{"compound": "hafnium zirconate (HfZrO4)", "space_group": "Pc, No. 7", "system": "hydrogen in an interstitial position neighboring a tantalum dopant on a hafnium site (H_i–Ta_Hf), polar orthorhombic phase, Hf and Zr in alternate (001) planes, charge -1, spin 1/2, about C1 symmetry, nucleus: Hf with 7 O at 2.09 to 2.33 Å and 1 H at 2.44 Å, 3.43 Å from the atom with the most spin", "method": "HSE", "remark": "hardly checked against measurements for such a metal; the isotropic part lacks core polarization", "principal ¹⁷⁷Hf hyperfine value (smallest in size) [MHz]": 2.04, "principal ¹⁷⁷Hf hyperfine value (middle in size) [MHz]": -2.27, "principal ¹⁷⁷Hf hyperfine value (largest in size) [MHz]": -3.44}
{"compound": "monoclinic hafnium dioxide", "system": "silicon dopant on a hafnium site neighboring a niobium dopant on a hafnium site (SiHf–NbHf), charge 0, spin 1/2, about C1 symmetry, nucleus: Hf with 7 O at 2.05 to 2.25 Å, 3.42 Å from the atom with the most spin", "method": "HSE", "remark": "hardly checked against measurements for such a metal; the isotropic part lacks core polarization", "principal ¹⁷⁷Hf hyperfine value (smallest in size) [MHz]": 11.7, "principal ¹⁷⁷Hf hyperfine value (middle in size) [MHz]": 12.3, "principal ¹⁷⁷Hf hyperfine value (largest in size) [MHz]": 12.7}